formula, system, functional, remark, result
Ta_Al in the TaN(001)/a-Al2O3/TaN(001) stack with 4.8 excess O per nm², "2.4 Å from the electrode's outer plane at interface 1, at a site bonded to 4 O, 8.0×10¹³ per cm²", PBEsol, one site in one model; includes a wider rearrangement of the stack; not checked against measurements, formation energy at the electrode's Fermi level (against bcc Ta and fcc Al) 0.95 eV
an O vacancy in a stack of amorphous ZrO2 between TiN(001) electrodes with 5.2 more O per nm², "1.9 Å from the electrode's outer plane at interface 1, at a site bonded to 1 Ti + 2 Zr, 8.6×10¹³ per cm²", PBEsol, one site in one model; only metastable here; includes a wider rearrangement of the stack; not checked against measurements, "formation energy at the electrode's Fermi level (against O2 molecules) 5.09 eV; scavenging energy to move this site's O into the electrode (negative if favourable) (on an inner site of the electrode's N, which is pushed towards the interface or into it) 4.67 eV; scavenging energy to move this site's O into the electrode (negative if favourable) (in a vacancy of N that the electrode already has) 0.70 eV; energy to move this site's O to the nearer interface (negative if favourable) 4.07 eV"